When Pd3Zn8 (C2/m) is calculated with GGA-PBEsol, the bulk modulus is 136 GPa.
We ran SevenNet-l3i5 (machine-learned potential) on KInBr3 (R-3) and found that its bulk modulus is 15 GPa.
We ran HSE on SrAuAs (P-6m2) and found that its bulk modulus is 61 GPa.
We ran PET-OMat-S (machine-learned potential) on PuCd3 (Pm-3m) (remark: not the ground state) and found that its bulk modulus is 38 GPa.
We ran HSE06+D3 on C10H4F2O2S (Pnma) and found that its bulk modulus is 12 GPa.
We ran SevenNet-0 (machine-learned potential) on TiRhCoZn (F-43m) and found that its bulk modulus is 174 GPa.
When Ba3SiO (Imma) is calculated with GGA-PBEsol, the bulk modulus is 43 GPa.
We ran GGA-PBEsol on K2HgSiSe4 (I-42m) and found that its bulk modulus is 24 GPa.
When YLu3Cu4C4 (Cmmm) is calculated with GGA-PBEsol, the bulk modulus is 132 GPa.
We ran GGA-PBEsol on HfPdMn (I4mm) and found that its bulk modulus is 146 GPa.
When CrCo12Sn3 (P4/mmm) is calculated with SevenNet-l3i5 (machine-learned potential), the bulk modulus is 155 GPa.
We ran GGA-PBEsol on CoPdGeSi3 (R3m) (lattice parameters set to CoNiGeSi3 values) and found that its bulk modulus is 237 GPa.
When Y3Co2In3 (P-62m) is calculated with SevenNet-l3i5 (machine-learned potential), the bulk modulus is 69 GPa.
We ran HSE on Ni2AuIn2 (P3m1) and found that its bulk modulus is 119 GPa.
We ran HSE on Mg2HfZrN4 (P2/m) and found that its bulk modulus is 196 GPa.
When Rb3Cl2Br (P-3m1) is calculated with PBEsol+D3, the bulk modulus is 15 GPa.
When ScAlSi2 (P-3m1) is calculated with DFT-LDA, the bulk modulus is 95 GPa.
When Rb3FeH6 (Fm-3m) is calculated with N12, the bulk modulus is 23 GPa.
When Nb3Mo3SnGe (R3) is calculated with r²SCAN, the bulk modulus is 209 GPa.
We ran SevenNet-0 (machine-learned potential) on NbAu2Co (P4/mmm) (remark: doubtful: it relaxed to a cell whose proportions differ from the given one's by over 8%) and found that its bulk modulus is 208 GPa.
We ran GGA-PBEsol on BeAg2HfS4 (I-42m) and found that its bulk modulus is 74 GPa.
We ran GGA-PBEsol on Ru2RhAl4 (R-3m) and found that its bulk modulus is 172 GPa.
When ordered Ge1.5Si1.5N4 (R3) is calculated with PET-MAD-S 1.6+D3(BJ) (machine-learned potential), the bulk modulus is 247 GPa.
We ran PET-OMat-S (machine-learned potential) on Sc4PSeS2 (Imma) (ordered, space group Imma, 62% unlike pairs) and found that its bulk modulus is 90 GPa.